Computed values

crystal  case  method  remark  Bader charge of C with the core hole (hole charge included) [e]  adsorbate Bader electron gain in the core-hole state (overstates charge transfer)
dehydrated amorphous SiO2 surface exposing strained silicon atoms and bearing 1.4 free OH groups per square nanometer  C atom (bonded to H and 2 C; one of 5 alike) of intact adsorbed benzaldehyde, adsorbate coverage of 0.69 per nm²  r2SCAN on r2SCAN+rVV10 geometries  one small patch, and a learned potential made the glass; the surface is metastable, as it has a lower form; at best metastable, as a reacted form is lower; less sure, as electrons probably drifted into a level that the hole pulls down  -1.21  0.13